{"formula": "Ba3Hf3As5P", "sg": "Cm", "xc": "DFT-r2SCAN", "transverse speed of sound in a polycrystal [km/s]": 2.491, "elastic Debye temperature [K]": 276.6}
{"formula": "Co5Pd", "sg": "P4/mmm", "xc": "DFT-PBEsol", "transverse speed of sound in a polycrystal [km/s]": 3.194, "elastic Debye temperature [K]": 475.9}
{"formula": "W2RuSe4", "sg": "P-1", "xc": "DFT-PBEsol", "transverse speed of sound in a polycrystal [km/s]": 1.961, "elastic Debye temperature [K]": 235.3}
{"formula": "SnGe5Se12", "sg": "C2", "xc": "PET-OMat-S+D3(BJ) (machine-learned potential)", "transverse speed of sound in a polycrystal [km/s]": 1.524, "elastic Debye temperature [K]": 163.3}
{"formula": "TiMn2Co6As6", "sg": "R-3", "xc": "SevenNet-l3i5 (machine-learned potential)", "transverse speed of sound in a polycrystal [km/s]": 1.648, "elastic Debye temperature [K]": 226.5}
{"formula": "TaW3N4", "sg": "C2", "xc": "MACE-MPA-0 (machine-learned potential)", "transverse speed of sound in a polycrystal [km/s]": 2.865, "elastic Debye temperature [K]": 439.5}
{"formula": "ordered Sr0.5Ca0.5WO4", "sg": "P2", "xc": "PET-OMat-S+D3(BJ) (machine-learned potential)", "transverse speed of sound in a polycrystal [km/s]": 2.508, "elastic Debye temperature [K]": 347.7}
{"formula": "Li3AcAsP", "sg": "C2/m", "xc": "PET-OMat-S (machine-learned potential)", "transverse speed of sound in a polycrystal [km/s]": 2.743, "elastic Debye temperature [K]": 333.6}
{"formula": "La2Co4SiGeN2", "sg": "Amm2", "xc": "MACE-MPA-0 (machine-learned potential)", "transverse speed of sound in a polycrystal [km/s]": 2.822, "elastic Debye temperature [K]": 389.4}
{"formula": "La3Ag3Ga6AlIn2", "sg": "F222", "xc": "MACE-MPA-0 (machine-learned potential)", "transverse speed of sound in a polycrystal [km/s]": 2.289, "elastic Debye temperature [K]": 271.3}
{"formula": "FeCo4Ir7", "sg": "P2/m", "xc": "PET-OMat-S (machine-learned potential)", "transverse speed of sound in a polycrystal [km/s]": 2.930, "elastic Debye temperature [K]": 409.4}
{"formula": "Lu2Sc2HfN4", "sg": "Cm", "xc": "PET-OMat-S (machine-learned potential)", "transverse speed of sound in a polycrystal [km/s]": 3.516, "elastic Debye temperature [K]": 482.6}
{"formula": "SrYO4", "sg": "C2/m", "xc": "DFT-PBEsol", "transverse speed of sound in a polycrystal [km/s]": 2.216, "elastic Debye temperature [K]": 305.5}
{"formula": "ordered Zn0.4Hg0.6Se0.2Te0.8", "sg": "C2", "xc": "Stillinger-Weber (force field)", "transverse speed of sound in a polycrystal [km/s]": 1.574, "elastic Debye temperature [K]": 168.9}
{"formula": "Ag5Pd3", "sg": "C2/m", "xc": "PET-MAD-S 1.6 (machine-learned potential)", "transverse speed of sound in a polycrystal [km/s]": 1.852, "elastic Debye temperature [K]": 243.9}
{"formula": "ordered PbSi0.5Ge0.5O3", "sg": "Fm-3m", "xc": "MACE-MPA-0 (machine-learned potential)", "transverse speed of sound in a polycrystal [km/s]": 2.988, "elastic Debye temperature [K]": 441.1}